Simulation summary

With PBEsol (partly with r²SCAN force constants) + T-matrix and Boltzmann transport, we obtain for Sb incorporated on the Zn sublattice (SbZn) in B4 ZnO (defect charge +3, concentration 1e20 cm⁻³, carrier-phonon scattering not included) (remark: the same calculation in r2SCAN missed its lab check on dopants that give free carriers; the defect's scattering is probably a little low; the change in the bonds probably reaches beyond the atoms calculated) a κ_L (⊥ c, 300 K) of 23.1 W/mK and a lattice contribution to the thermal conductivity in the c direction at room temperature of 21.7 W/mK.
Calculations on the Cl interstitial (Cl_{i}) in 3C-SiC [F-43m] (defect charge +1, concentration 1e20 cm⁻³, carrier-phonon scattering not included) with r²SCAN + T-matrix and Boltzmann transport (remark: this method missed its lab check on dopants that give free carriers; the defect's scattering is probably a little low; may not be converged in the phonon mesh) yield a κ_ph at room temperature for a 20 nm phonon-boundary scattering length of 29.7 W/mK, a κ_ph at room temperature for a 100 nm phonon-boundary scattering length of 64.4 W/mK and a κ_ph at room temperature for a 1000 nm phonon-boundary scattering length of 109 W/mK.
Calculations on Cr on Al's site in wurtzite AlN [P63mc] (charge +1, 2 unpaired electrons, no free-carrier scattering, 1e20 defects/cm³, averaged over directions) with PBEsol (partly with r²SCAN force constants) + T-matrix and Boltzmann transport (remark: the same calculation in r2SCAN missed its lab check on dopants that give free carriers; the defect's scattering is probably a little low; leaves out scattering by the defect's spin or reorientation) yield a κ_lat at room temperature with the defect modeled as a pure force-constant perturbation of 257 W/mK.
With HSE06 (partly with r²SCAN force constants) + T-matrix and Boltzmann transport, we obtain for Sn incorporated on the Ga sublattice (SnGa) in α-GaN (defect charge +1, conc. 1E20 cm-3, w/o free-carrier scattering, directional avg.) (remark: the same calculation in r2SCAN missed its lab check on dopants that give free carriers) a lattice thermal conductivity at room temperature with defect scattering from the mass difference only of 168 W/mK.
With HSE06 (partly with r²SCAN force constants) + T-matrix and Boltzmann transport, we obtain for Zr incorporated on the Si sublattice (ZrSi) in zinc-blende Ge0.5Si0.5 (ordered host, charge-neutral defect with zirconium relaxed off-center) (remark: the same calculation in r2SCAN missed its lab check; from a small supercell, whose images affect the defect strongly; the real, disordered material conducts heat much less well) a lattice heat conductivity for 1 × 10¹⁷ defects per cubic centimetre at room temperature of 131 W/mK, a κ_L at room temperature with 1 × 10¹⁸ defects/cm³ of 121 W/mK, a κ_ph (T = 300 K, n_def = 1 × 10¹⁹ cm⁻³) of 83.9 W/mK, a κ_L at room temperature with 1 × 10²⁰ defects/cm³ of 36.3 W/mK and a κ_ph (T = 300 K, n_def = 1 × 10²¹ cm⁻³) of 12.4 W/mK.
Calculations on V on Si's site in diamond cubic Si [Fd-3m] (charge -1, 2 unpaired electrons, no free-carrier scattering, 1e20 defects/cm³) with r²SCAN + T-matrix and Boltzmann transport (remark: this method missed its lab check on dopants that give free carriers; leaves out scattering by the defect's spin or reorientation) yield a lattice thermal conductivity at room temperature with defect scattering from the mass difference only of 132 W/mK and a κ_lat at room temperature with the defect modeled as a pure force-constant perturbation of 94.4 W/mK.
Calculations on Ta on In's site in zinc-blende InAs [F-43m] (charge +2, no free-carrier scattering, 1e20 defects/cm³) with PBEsol (partly with r²SCAN force constants) + T-matrix and Boltzmann transport (remark: the same calculation in r2SCAN missed its lab check on dopants that give free carriers; the defect's scattering is probably a little low; the change in the bonds probably reaches beyond the atoms calculated; from a small supercell, whose images affect the defect strongly; the host's gap nearly or wholly closes in this functional) yield a κ_lat at room temperature with the defect modeled as a pure force-constant perturbation of 11.6 W/mK.
Calculations on Zr incorporated on the Ga sublattice (ZrGa) in ZB GaAs (defect charge +1, concentration 1e20 cm⁻³, carrier-phonon scattering not included) with PBEsol (partly with r²SCAN force constants) + T-matrix and Boltzmann transport (remark: the same calculation in r2SCAN missed its lab check on dopants that give free carriers; from a small supercell, whose images affect the defect strongly) yield a lattice thermal conductivity at room temperature with defect scattering from the mass difference only of 34.5 W/mK.
With HSE06 (partly with r²SCAN force constants) + T-matrix and Boltzmann transport, we obtain for a substitutional Ce dopant (CeC) in cubic diamond (C) (charge q = 0, n_def = 1×10²⁰ cm⁻³) (remark: the same calculation in r2SCAN missed its lab check; from a small supercell, whose images affect the defect strongly) a lattice thermal conductivity at room temperature with defect scattering from the mass difference only of 547 W/mK and a κ_lat at room temperature with the defect modeled as a pure force-constant perturbation of 590 W/mK.
Calculations on Er on In's site in ZnInGaO4 [R3m] (ordered model, neutral, averaged over directions) with r²SCAN + T-matrix and Boltzmann transport (remark: this method missed its lab check; the real, disordered material conducts heat much less well) yield a lattice heat conductivity for 1 × 10¹⁷ defects per cubic centimetre at room temperature of 24.8 W/mK, a κ_L at room temperature with 1 × 10¹⁸ defects/cm³ of 24.7 W/mK, a κ_ph (T = 300 K, n_def = 1 × 10¹⁹ cm⁻³) of 24.3 W/mK, a κ_L at room temperature with 1 × 10²⁰ defects/cm³ of 22.1 W/mK and a κ_ph (T = 300 K, n_def = 1 × 10²¹ cm⁻³) of 16.0 W/mK.
With HSE06 (partly with r²SCAN force constants) + T-matrix and Boltzmann transport, we obtain for the Ni interstitial (Ni_{i}) in cubic BAs (charge q = 0, n_def = 1×10²⁰ cm⁻³) (remark: the same calculation in r2SCAN missed its lab check) a κ_lat at room temperature with defect-induced IFC changes alone (defect mass set to zero) of 190 W/mK.
With HSE06 (partly with r²SCAN force constants) + T-matrix and Boltzmann transport, we obtain for Sn incorporated on the Mg sublattice (SnMg) in MgO [Fm-3m] (neutral charge state) (remark: the same calculation in r2SCAN missed its lab check) a lattice heat conductivity for 1 × 10¹⁷ defects per cubic centimetre at room temperature of 54.8 W/mK, a κ_L at room temperature with 1 × 10¹⁸ defects/cm³ of 54.4 W/mK, a κ_ph (T = 300 K, n_def = 1 × 10¹⁹ cm⁻³) of 51.1 W/mK, a κ_L at room temperature with 1 × 10²⁰ defects/cm³ of 36.3 W/mK and a κ_ph (T = 300 K, n_def = 1 × 10²¹ cm⁻³) of 14.6 W/mK.